Calculated properties

rev-vdW-DF2//r²SCAN+rVV10 predicts that CO adsorption on GaN(10-10) bearing Ga–NH2 and N–H terminations, one per top atom (coverage 1.01 per nm², reacted: CH2NO (with NH2 from the surface, on Ga)) (remark: not checked against measurements; other products may be lower) has an energy of reactive adsorption from the gas phase, negative for exothermic adsorption of -0.56 eV.